[LAK + Boltzmann transport with a constant relaxation time] h-Al2Ti, r²SCAN meta-GGA geometry, axes labelled b, c, a from longest to shortest (remark: the same calculation in r2SCAN missed its lab check on Hall coefficients for a constant mean free path): initial slope dρ_H/dB of the ordinary Hall resistivity for B ∥ a at 295 K (negative if electron-like) = -5.91 ×10⁻¹⁰ m³/C, initial slope dρ_H/dB of the ordinary Hall resistivity for B ∥ b at 295 K (negative if electron-like) = -2.69 ×10⁻¹⁰ m³/C, low-field ordinary R_H (295 K, H ∥ c) = 0.961 ×10⁻¹⁰ m³/C, directionally averaged low-field Hall coefficient R_0 at T = 295 K = -2.55 ×10⁻¹⁰ m³/C
[HSE06 on r²SCAN geometries] InGaZnO4 with an amorphous structure, O atom (neighbours Ga at 1.81 Å (which has 4 O), In at 2.06 Å (4 O), In at 2.15 Å (6 O); 3.75 Å from the defect) at interstitial H (charge -1; as H on metal; nearest metals In at 1.9 Å, In at 2.2 Å, Ga at 2.6 Å, Ga at 2.6 Å and Zn at 2.8 Å) (remark: such values missed their lab check; a learned potential made the glass; usually not the lowest form at this charge): nuclear quadrupole coupling constant C_Q of ¹⁷O = 4.47 MHz, quadrupole asymmetry parameter η = 0.38
[ωB97M-V//PBE0-D3(BJ)] gas-phase reaction SiH2(OMe2) → SiH2 + Me2O (remark: not checked against measurements): bond dissociation enthalpy at 298 K = 85.0 kJ/mol, reaction Gibbs energy, Δ_rG, at T = 298 K and p = 1 bar = 44 kJ/mol, reaction Gibbs energy, Δ_rG, at T = 500 K and p = 1 bar = 16 kJ/mol, reaction Gibbs energy, Δ_rG, at T = 700 K and p = 1 bar = -11 kJ/mol
[r2SCAN meta-GGA] interstitial N2 molecule in amorphous In-Ga-Zn oxide (In:Ga:Zn = 1:2:1), void-adjacent site where it sits as molecular N2 in charge state 0, one N bonded to Zn at 2.36 Å and the other to no metal, E_F at the CBM, relative to N2 gas (remark: a learned potential made the glass; not checked against measurements; without dispersion; one site in one model; includes a lasting rearrangement of the glass): formation energy at charge 0 = 1.05 eV
[r2SCAN meta-GGA] Ta-decorated Σ5 (210)[001] symmetric tilt GB in face-centred cubic Ir, boundary loaded with 1.21 solute atoms per nm² (remark: this method missed its lab check): strongest-binding-site segregation energy, relative to the most stable site in bulk Ir (negative if bound) = -0.18 eV
[PBE0-D3(BJ)] gas-phase reaction Fe(allyl)2 → Fe(allyl) + allyl (remark: not checked against measurements; a ground state's spin is unsure): bond dissociation enthalpy at 298 K = 316.6 kJ/mol, ΔS(298 K, 1 bar) for the reaction = 200 J/(mol K)
[rev-vdW-DF2//r²SCAN+rVV10] clean molybdenum (110) surface, reaction Ru(EtCp)2 → C14H17Ru* + H* (by C-H scission; Ru(EtCp)2 = bis(ethylcyclopentadienyl)ruthenium) at a full inhibitor layer of butanal (bound by butanal → C4H7O* + ½ H2; 5.9 per nm²), in-plane cell area 1.54 nm² (remark: not checked against measurements; a higher saddle may lie on the way; the inhibitors move aside, over an unknown barrier): transition-state level, with the zero of energy at the separated reactants = 2.67 eV, barrier height measured from the adsorbed state = 3.20 eV, shift of the transition-state energy by the inhibitor, inhibited less uninhibited surface, each at its best site = 5.36 eV
[r2SCAN meta-GGA] layered hexagonal AlN alloyed with Zn and Ta (33.3% and 16.7% of the cation sublattice, respectively), flat layers imposed, fully relaxed, single Al24Zn16Ta8N48 SQS (remark: not checked against measurements): ΔE vs. wurtzite (B4) = 135.7 meV per formula unit